reaction MoOCl4(g) + 4 Zn(C2H5)2(g) → Mo(s) + 4 Zn(C2H5)Cl(g) + 7/2 C2H4(g) + CO(g) + 3 H2(g) | CCSD(T) with measured sublimation enthalpies | change in enthalpy on reaction, ΔH, at 298 K -0.76 eV